When the reaction NiCp(NO)* → Ni(cyclo[CCHCHCHCH])(NO)* + H* on Si-terminated NiSi2(111) precovered with 5.2 I per nm² (1.15 nm² cell) is calculated with rev-vdW-DF2 (remark: this method missed its lab check on clean surfaces' barriers; it binds differently on the clean surface), the change in apparent activation energy relative to the clean surface, both measured from the gas phase is 0.85 eV.

When an F atom (bonded to Si; one of 2 alike) of intact adsorbed SiF2 on Si(100)-(2×1), with one OH and one H on each dimer, and every OH on the same side of the row (coverage 0.85 per nm²) is calculated with HSE06 ΔSCF on r2SCAN+rVV10 geometries (remark: not checked against measurements; the surface is metastable, as it has a lower form; at best metastable, as a reacted form is lower), the F 1s binding energy shift relative to F bonded to Si in gas-phase SiF2 is -3.38 eV.

When Cd on Ga's site next to Mn on Ga's site in wurtzite GaN (P63mc) (in its lowest form at each charge) is calculated with DD-r2SCAN (remark: not checked against measurements), the (+1/0) charge transition level above the VBM is 1.05 eV, the shift per unit pressure of the (+1/0) defect level measured from the valence band edge, ET − EV is 5 meV/GPa and the linear pressure coefficient of E_CBM − ε(+1/0) is 32 meV/GPa.

When interstitial Cl diffusion in Hf (hafnium) (#194) (at the highest saddle for diffusion within the (001) plane, Cl next to 6 Hf, host Hf displaced off the lattice sites) is calculated with r2SCAN, the q_Bader(Cl) is -1.24 e and the Bader atomic volume of chlorine is 17.8 Å^3.

When the fcc Rh Σ3(112)[1-10] symmetric tilt GB with Ti solute (substituting for Rh, 2.83 solute atoms per nm²) is calculated with r2SCAN + Landauer transport (remark: this method missed its lab check on pure metals' clean boundaries; may not be converged), the RA_doped − RA_clean is 0.089 fΩ m², the areal resistance is 0.456 fΩ m², the electron reflection coefficient R (mean) is 51.3 % and the area-normalized Landauer conductance is 1.125 ×10¹⁵ S/m².

When one NH3 molecule in borosilicate glass (BSG) with 4 B atoms per 15 Si atoms (Si30B8O72 cell) (at one cell's bottleneck, in a ring of 7 Si, 1 B and 8 O atoms, centred 1.77 Å from the nearest atom of the undisturbed glass, closest contact H to O 2.14 Å) is calculated with r2SCAN+rVV10 (remark: the glass is a bond-switching model; a lower path may be missing), the hop length d over the migration barrier is 4.2 Å, the net displacement of the most displaced host atom in the barrier-crossing event is 0.4 Å, the saddle-point energy of that single hop relative to its higher-energy endpoint (lower-precision settings) is 0.82 eV and the activation energy for that single hop out of the deeper well (coarser computational settings) is 1.65 eV.

When a T-phase (P42/nmc) ZrO2 (110) film with 6 layers of metal ions and vacuum on both sides (indexed on a 3.6 × 3.6 × 5.2 Å cell, with 1 × (O replaced by NH) on each face per 26 Å² cell) is calculated with r2SCAN on r2SCAN+rVV10 geometries (remark: not checked against measurements; the bare film is only metastable; it may have no barrier to the lower form; only metastable), the E_sub per O replaced by NH (referenced to the clean slab, NH3 consumed, H2O formed, negative if favored) is 1.005 eV.

We ran optB88-vdW//rev-vdW-DF2 on adsorbed TiF3 on Si–Ti-terminated C54-TiSi2(131) (lattice constants ordered a < b < c) (remark: the same calculation in rev-vdW-DF2 missed its lab check on binding energies) and found that its harmonic free energy of adsorption at 10 Pa and 200 °C is -2.58 eV, its harmonic free energy of adsorption at 10 Pa and 300 °C is -2.31 eV and its harmonic free energy of adsorption at 10 Pa and 400 °C is -2.04 eV.

We ran r2SCAN on an O atom (bonded to 1 Ga and 3 Zn; 2.62 Å from the defect) at an O vacancy holding one H (charge +1; as H on metal; the missing O was bonded to 1 Ga and 3 Zn; nearest metals Zn at 1.7 Å, Zn at 2.3 Å, Zn at 2.5 Å, Zn at 2.6 Å and Ga at 3.3 Å) in amorphous gallium zinc oxide with an atomic Ga:Zn ratio of 1:2 (remark: such values missed their lab check; a learned potential made the glass; includes a lasting rearrangement of the glass) and found that its ¹⁷O NMR quadrupolar coupling parameter C_Q is -5.24 MHz and its EFG asymmetry parameter η is 0.26.

We ran rev-vdW-DF2 on the Ni_2 cluster on α-cristobalite SiO2(101) (2.4 OSiMe3/nm², 2.4 OH/nm²) (unreacted with the surface) (remark: the same calculation in r2SCAN+rVV10 missed its lab check; an atom lies within the surface; rests on an intact structure that is metastable against reacting with the surface) and found that its energy of the heaped or upright form relative to the flat-lying form is 0.19 eV.

We ran HSE06 on Ir_Hf in o-hafnium oxide (#29) (with the pure elements as reservoirs) (remark: an unsure finite-size correction; a hybrid suits this metal reservoir poorly; not checked against measurements) and found that its ΔEf(q = -5) with the Fermi energy at the VBM is 31.10 eV.

When P_C-V_C in 4H-silicon carbide (#186) (on the hexagonal site of C and the quasi-cubic site of C, net spin 0 μB at charge +1 and 1 μB at charge 0) is calculated with HISS (remark: one charge is never the lowest (negative U); such values missed their lab check), the PL FWHM (0 K, electron capture, initial charge +1) is 0.36 eV and the emission FWHM at 0 K for hole capture in charge state 0 is 0.42 eV.

We ran r2SCAN-D4/SMD//B3LYP-D4 on H3PO4-assisted hydrolysis of the Si–O bond in Si(CH3)3-OH (a low-k organosilicate cluster model) in aqueous solution (3 further explicit waters, etchant at 1 mol/L, an alternative to the lowest path found, direct path with no adduct) (remark: this method missed its lab check) and found that its maximum Gibbs energy rise from the reactants or any minimum to a later transition state at 25 °C is 84.6 kJ mol⁻¹.

When the band of the antisymmetric Si-N stretch of NH bonded to two Si (one mode per cell) at the reacting site after the step N-H* + SiCl4 → N-SiCl3* + HCl on β-Si3N4(0001) with 6.0 NH2/nm² and 6.0 NH/nm² (1.5 nm² cell) is calculated with PBEsol (remark: not checked against measurements; the product may have lower forms), the infrared band strength per cell for out-of-plane polarisation is 94 km/mol.

We ran r2SCAN+rVV10 on the band of the bend of OH bonded to two Al (the 3rd highest in wavenumber of 3 such; 2 modes per cell) at the reacting site after the step Ru(dmbd)(CO)3 → Ru(dmbd)(CO)2* + CO (dmbd = 2,3-dimethylbutadiene) on hydroxylated α-Al2O3(0001), with 15.3 bridging OH per nm² (1.4 nm² cell) (remark: such values missed their lab check in r2SCAN+rVV10; the product may have lower forms; less sure, as it couples to atoms that were held) and found that its harmonic frequency ω of the band's lowest-frequency mode is 768 cm-1 and its harmonic wave number of the uppermost mode in the band is 783 cm-1.

When a Cl atom (bonded to 3 Mo of the surface) of the adsorbed product of the step TaCl5 → TaCl4* + Cl* on bare (110)-oriented molybdenum surface (coverage 0.89 per nm²) is calculated with RPBE ΔSCF on r2SCAN+rVV10 geometries (remark: not checked against measurements; the product may have lower forms), the ΔEB(Cl 2p3/2) + Φ(adsorbate-free surface), relative to the average over 5 Cl bonded to Ta in gaseous TaCl5 is -2.08 eV.

We ran RPBE on rescaled rev-vdW-DF2 geometries on penetration of atomic oxygen into the silicon-terminated (011) surface of IrSi (axes b < a < c, the most weakly bound atom of an adsorbed layer of 5.1 O atoms/nm² (4 per cell), with the others left on the surface, from its most stable site up to 2.15 Å deep to that 2.15 to 4.3 Å deep) (remark: not checked against measurements; the layer reconstructs the surface, and other reconstructions may be lower; a whole plane shifted sideways, so it may depend on the slab's size; metastable, as a structure with another adatom moved lies lower; the saddle leads to a state with a displaced host atom; the saddle leads to a state with another adatom moved; not the effective barrier, as the route passes a lower minimum that would trap the atom) and found that its ETS − EIS without zero-point energy is 1.47 eV.

When the reaction Si-CH3 + HBr → Si-Br + CH4 of one molecule with one Si-CH3 bond in OSG network (SiCOH) of composition Si30C10O55H30 with a third as many CH3 groups as silicon atoms (at one 1.84 Å bond picked for a low transition state, with the attacked Si bonded to 3 O and 1 C, and the leaving C to 3 H and 1 Si at angles of 111°, 111° and 111° to the bond) is calculated with r2SCAN+rVV10 (remark: this method missed its lab check on reaction energies; the glass is a bond-switching model), the reaction free energy (25 °C, 1 bar of each gas, by-product in the gas phase) is -0.86 eV, the reaction free energy (400 °C, 1 bar of each gas, by-product in the gas phase) is -0.81 eV and the reaction free energy (900 °C, 1 bar of each gas, by-product in the gas phase) is -0.71 eV.

When a Ga atom (bonded to 4 O; 3.19 Å from the defect) at an O vacancy with one H 4.0 Å away (charge +1; as H on metal; the missing O was bonded to 3 Ga; the metals nearest to the vacant site are Ga at 1.7 Å, Ga at 2.1 Å, Ga at 2.4 Å, Ga at 3.0 Å and Ga at 3.4 Å) in amorphous gallium zinc oxide with an atomic Ga:Zn ratio of 5:1 is calculated with HSE06 on r2SCAN geometries (remark: such values missed their lab check; a learned potential made the glass; includes a lasting rearrangement of the glass), the nuclear quadrupole coupling constant C_Q of ⁷¹Ga is -23.1 MHz.

When the reaction Cu(CH3NC(CH2)NCH3)* → Cu* + CH3NC(CH2)NCH3* on Al/Cu-terminated θ-CuAl2(101) is calculated with optB88-vdW//rev-vdW-DF2 (remark: the same calculation in rev-vdW-DF2 missed its lab check; the saddle has no imaginary mode on a rigid slab), the activation barrier relative to the adsorbed reactant is 0.48 eV.

When a surface Ti atom (bonded to 9 Ti, and to O of the adsorbate; level with the adsorbate-free surface's top heavy atom; one of 3 alike) beside reacted acetic acid (split into C2H3O (on Ti) and OH (on Ti)) on bare (0001)-oriented titanium surface (coverage 0.84 per nm²) is calculated with r2SCAN+rVV10 (remark: other products may be lower), the shortest Ti–Ti bond is 2.77 Å, the longest Ti-Ti bond distance is 2.99 Å and the surface–adsorbate Ti–O bond length is 2.08 Å.

We ran HSE06 on r2SCAN geometries on an O atom (bonded to 2 In and 1 Ga; 3.00 Å from the defect) at interstitial H (charge +1; as a hydroxyl; nearest metals Ga at 2.5 Å, In at 2.6 Å, In at 2.6 Å, In at 2.8 Å and Zn at 3.2 Å) in amorphous In-Ga-Zn oxide (In:Ga:Zn = 2:3:1) (remark: such values missed their lab check; a learned potential made the glass; includes a lasting rearrangement of the glass) and found that its ¹⁷O NMR quadrupolar coupling parameter C_Q is 4.85 MHz.

When an O atom (bonded to 1 Ga and 2 Zn; 3.34 Å from the defect) at an O vacancy (charge +2; the missing O was bonded to 4 Zn; nearest metals Zn at 2.3 Å, Zn at 2.5 Å, Zn at 2.7 Å, Zn at 2.7 Å and Ga at 3.3 Å) in amorphous gallium zinc oxide with an atomic Ga:Zn ratio of 1:1 is calculated with HSE06 on r2SCAN geometries (remark: such values missed their lab check; a learned potential made the glass), the ¹⁷O NMR quadrupolar coupling parameter C_Q is 5.68 MHz.

When a surface Ti atom (bonded to 5 O, and to N of the adsorbate; 1.6 Å below the adsorbate-free surface's top heavy atom; one of 2 alike) beside intact adsorbed N2H4 on anatase TiO2(001) hydroxylated to 4.7 terminal OH groups/nm² (coverage 0.78 per nm²) is calculated with HSE06 ΔSCF on r2SCAN+rVV10 geometries (remark: the real surface's full reconstruction is left out; less sure for a transition metal in a compound), the Ti 2p3/2 binding energy shift relative to the substrate peak is -0.17 eV.

We ran RPBE on r2SCAN geometries on Mn migration by the vacancy mechanism in Pd2Si (P-62m) (on Pd's site, paired with a vacancy of Pd) (remark: the same calculation in r2SCAN missed its lab check) and found that its diffusion activation energy at constant vacancy concentration is 0.96 eV.

When an O atom (bonded to 1 H at 0.96 Å and 3 In at 2.20 to 2.40 Å; bonded to the added H; 2.5 Å into the amorphous InGaZn4O7 from the interface) at interstitial H (charge +1; 2.1 Å into the amorphous InGaZn4O7 from the interface) in a stack of amorphous Al2O3 on amorphous InGaZn4O7 is calculated with HSE06 ΔSCF (remark: atoms' shifts narrowly missed their lab check; one small model of the interface), the oxygen 1s binding energy minus its average over the interior of the amorphous InGaZn4O7 lacking the defect is 2.29 eV.

We ran r2SCAN on r2SCAN+rVV10 geometries on a slab model of the orthorhombic Pca21 ZrO2 (001) surface (free-standing, 6 cation layers) (polar axis c, 1×2 cell, with 2 × (OH⁻ added on the positive face and H⁺ added on the negative face), doped with 2 La for Zr and 1 O vacancy per 53 Å² cell, dopants in the outermost cation layer at the polarization's negative face) (remark: not checked against measurements) and found that its La solution energy with hexagonal La2O3 as reactant and monoclinic ZrO2 as product is -0.725 eV per La.

We ran LC-ωPBE-D3(BJ)/SMD//B3LYP-D4 on the aqueous In(OH)2(H2O)-NH2 + H3PO4 reaction (In–N cleavage, InN cluster model) (3 further explicit waters, etchant at 1 mol/L, a path on which the metal first binds the new group) (remark: this method missed its lab check; includes the metal's uptake of water; the metal may hold too few waters) and found that its ΔG of the reactant complex vs. separated reactants (25 °C) is -55.1 kJ mol⁻¹, its ΔG of the first intermediate (bond unbroken, new non-aqua ligand on the metal) vs. separated reactants at 25 °C is -70.2 kJ mol⁻¹, its Gibbs energy at 25 °C of the second transition state, where the indium–oxygen bond forms, referenced to infinitely separated reactants is -49.9 kJ mol⁻¹, its relative Gibbs energy ΔG of INT2 (bond uncleaved, incoming non-water group bound to the metal, 25 °C, separated reactants as zero) is -64.2 kJ mol⁻¹ and its Gibbs free energy change from the isolated reactants to transition state 3 (indium–nitrogen bond scission) at 25 °C is -10.9 kJ mol⁻¹.

When the intermediate in the aqueous cleavage of the Si-O bond of Si(CH3)(OH)2-OSiH3 (a cluster model of a low-k organosilicate) by water (no further explicit waters, etchant at 1 mol/L, associative path; at this point: adduct) is calculated with B3LYP-D4/C-PCM, the Si–O(leaving group) distance is 1.748 Å.

We ran r2SCAN+rVV10//rev-vdW-DF2 on the reaction SiH4* → SiH3* + H* on Ni-terminated δ-Ni2Si(100) (axes b < a < c) precovered with 2.9 PF3 per nm² (1.05 nm² cell) (remark: not checked against measurements; the layer rearranges into a higher form than its reference, and a lower one may exist) and found that its ΔrE for separately adsorbed species is -0.30 eV.

When reacted RuO4 (inserted into a surface bond) on 2×1-reconstructed Ge(100) slab with both atoms of every dimer singly Cl-terminated (coverage 0.78 per nm²) is calculated with r2SCAN on r2SCAN+rVV10 geometries (remark: other products may be lower), the adsorbate-induced vacuum level shift relative to the adsorbate-free surface is 0.08 eV.

We ran r2SCAN on an O atom (bonded to 2 In and 1 Ga; 3.29 Å from the defect) at an O vacancy holding one H (charge +1; as H on metal; the missing O was bonded to 3 In and 1 Zn; nearest metals In at 2.2 Å, In at 2.3 Å, Zn at 2.7 Å, In at 2.7 Å and Zn at 3.6 Å) in amorphous In-Ga-Zn oxide (In:Ga:Zn = 10:1:1) (remark: not checked against measurements; a learned potential made the glass; without the cell's charged background, about 0.2 eV higher per unit of positive charge; with the core hole its sign may differ) and found that its initial-state O 1s core-level binding energy shift relative to the O average in the defect-free film is 0.10 eV and its ΔEB(O 1s, initial state) with respect to the same site in the defect-free cell is -0.07 eV.